{"formula": "orthorhombic MoZr2Ge6", "sg": "No. 21", "xc": "PET-OMat-S (machine-learned potential)", "lowest zone-center optical phonon frequency (negative if imaginary) [cm^-1]": 92.26}
{"formula": "ZrTi4N5", "sg": "I4/mmm", "xc": "PBEsol", "elastic tensor component C33 [GPa]": 589.4, "elastic tensor component C44 [GPa]": 155.0, "Poisson's ratio (Voigt–Reuss–Hill average)": 0.234, "aggregate compressional wave velocity V_P [km s⁻¹]": 9.468, "polycrystalline transverse sound velocity [km s⁻¹]": 5.577, "θ_D from the mean sound velocity [K]": 857.3}